At the AM05 level, AlLa2Si2 (space group Immm, No. 71) (at the lattice parameters of Y2AlSi2) shows a density of states within about 0.2 eV of the Fermi level of 0.809 states/eV per atom.